Calculated properties

With PBEsol, we obtain for AlCuNi (P3m1, #156) a lowest zone-center optical phonon frequency (negative if imaginary) of 111.7 1/cm, a phonon-induced electrical resistivity parallel to the basal plane at room temperature of 8.866 μΩ·cm, a phonon-limited resistivity along the c axis at room temperature of 6.215 μΩ·cm, an electron-phonon coupling constant λ of 0.218 and a mean free path of electrons at room temperature of 11.85 nm.